Calculated properties

According to r²SCAN with HSE06 band edges, Pt_Al in wurtzite AlN (remark: spin-orbit coupling matters here, and is left out; less sure for a partly filled d or f shell; an unsure finite-size correction; the host's gap may be too narrow) has an ε(2-/3-) − Ev of 4.35 eV and an Ec − ε(2-/3-) of 1.24 eV.